With LAK, we obtain for a B2PSb(11-20) slab (#160) (thickness t = 6.9 Å) (remark: doubtful: it includes the strain energy of another functional's geometry) a surface energy γ of 1.0 J/m2.
With r2SCAN+SOC, we obtain for the (010) surface of Au3In4Sb2 (Immm) (4.7 Å film) (remark: doubtful: it includes the strain energy of another functional's geometry) a surface energy γ of 0.5 J/m2.
With r2SCAN+SOC, we obtain for the (10-10) surface of Mg2Ir3Sb (magnesium iridium antimonide) (#164) (thickness t = 15.3 Å) (remark: doubtful: it includes the strain energy of another functional's geometry) a surface energy γ of 1.6 J/m2.
Calculations on the (110) surface of Co2PtCu2 intermetallic (#71) (thickness t = 8.4 Å) with r²SCAN yield a surface energy γ of 1.6 J/m2.